First-principles data

At the PBEsol level, LuScPd$_4$Ag$_4$ [Amm2, orthorhombic] shows a heat of formation of -0.58 eV per atom.

At the r2SCAN+U level, Tl$_2$VO$_3$ [P2$_1$/m, monoclinic] shows a Debye average elastic wave velocity (v$_m$) of 1.52 km s⁻¹, a maximum sound velocity over all directions of 3.38 km s⁻¹, a minimum acoustic velocity v$_{min}$ over all propagation directions of 0.85 km s⁻¹, a characteristic acoustic impedance of the polycrystalline material of 19.9 MRayl and an amorphous limit of the lattice thermal conductivity at 300 K from the Cahill model of 0.42 W m-1 K-1.

According to anisotropic Eliashberg theory in PBEsol, ScZrNb4Cu3 [P4/nmm] has an anisotropic Eliashberg T$_c$ of 11.0 K.

According to TASK, PdSeS [P2$_1$2$_1$2$_1$, orthorhombic] has a calculated E$_g$,dir^TASK − E$_g$,fund^TASK of 0.76 eV.